{"formula": "epsilon-Ni₃N", "xc": "DFT-r2SCAN", "formation energy from the elements [eV/atom]": 0.03}
{"formula": "YZn2FeTi2(PO4)6", "sg": "R3", "xc": "r2SCAN+U", "formation energy from the elements [eV/atom]": -2.62}
{"formula": "Ir₄Ru₅", "sg": "I4/mmm", "xc": "DFT-r2SCAN", "formation energy from the elements [eV/atom]": -0.01}
{"formula": "YBiO3", "sg": "R3c", "xc": "DFT-HSE06", "formation energy from the elements [eV/atom]": -2.37}
{"formula": "natisite-type TiLi₂SiO₅", "xc": "DFT-r2SCAN", "formation energy from the elements [eV/atom]": -2.96}
{"formula": "VTi₂O₅", "sg": "C2/c", "xc": "DFT-HSE06", "formation energy from the elements [eV/atom]": -3.05}
{"formula": "Al₂Co₃Fe", "sg": "P4/mmm", "xc": "DFT-r2SCAN", "formation energy from the elements [eV/atom]": -0.42}
{"formula": "SnIrCa", "sg": "Pnma", "xc": "r2SCAN+rVV10", "formation energy from the elements [eV/atom]": -0.64}
{"formula": "Cu2BeSiS4", "sg": "I-42m", "xc": "DFT-HSE06", "formation energy from the elements [eV/atom]": -0.72}
{"formula": "AlIr₂Y₂", "sg": "Immm", "xc": "DFT-PBEsol", "formation energy from the elements [eV/atom]": -0.89}
{"formula": "Bi2Mn13Al4Si2O28", "sg": "C2/m", "xc": "r2SCAN+U", "formation energy from the elements [eV/atom]": -2.33}
{"formula": "NiGdGe₃", "sg": "Cmmm", "xc": "DFT-r2SCAN", "formation energy from the elements [eV/atom]": -0.60}
{"formula": "NbScSi", "sg": "P4/nmm", "xc": "DFT-r2SCAN", "formation energy from the elements [eV/atom]": -0.69}
{"formula": "Hf₂Se₃S₃", "sg": "Pm", "xc": "r2SCAN+rVV10", "formation energy from the elements [eV/atom]": -1.30}
{"formula": "Ga₃IrBa", "sg": "Imma", "xc": "r2SCAN+rVV10", "formation energy from the elements [eV/atom]": -0.59}
{"formula": "Hf₆ScN", "sg": "C2/c", "xc": "DFT-r2SCAN", "formation energy from the elements [eV/atom]": -0.52}
{"formula": "Zn₁₆Si₁₆Sb₃₁N", "sg": "P1", "case": "no spin", "xc": "HSEsol", "formation energy from the elements [eV/atom]": -0.01}
{"formula": "Bi4Ge3O12", "sg": "I-43d", "xc": "DFT-r2SCAN", "formation energy from the elements [eV/atom]": -1.60}
{"formula": "In₂Mg₂Se₅", "sg": "P3̄m1", "xc": "HSE06+D3", "formation energy from the elements [eV/atom]": -1.01}
{"formula": "BaLaAgTe3", "sg": "Cmcm", "xc": "DFT-r2SCAN", "formation energy from the elements [eV/atom]": -1.57}
{"formula": "TaTiLuO₆", "sg": "Pna2₁", "xc": "DFT-r2SCAN", "formation energy from the elements [eV/atom]": -3.46}
{"formula": "CaYBiSe4", "sg": "P2/m", "xc": "DFT-HSE06", "formation energy from the elements [eV/atom]": -1.52}
{"formula": "ThAsS", "sg": "P4/nmm", "xc": "r2SCAN+rVV10", "formation energy from the elements [eV/atom]": -1.79}
{"formula": "InHg₂AgSe₄", "sg": "I4̄2m", "xc": "DFT-r2SCAN", "formation energy from the elements [eV/atom]": -0.40}